Computed values

At the DFT-PBEsol level, the band of the umbrella of CH3 bonded to N (mixed with the antisymmetric deformation of CH3 bonded to N; 2 modes per cell) at the reacting site after the step SiMe3(NMe2) → SiMe3* + NMe2* on clean monoclinic HfO2(-111) surface (1.3 nm² surface cell) (remark: not checked against measurements; the product may have lower forms) shows an infrared intensity (per cell, field normal to the surface) of 1.8 km/mol.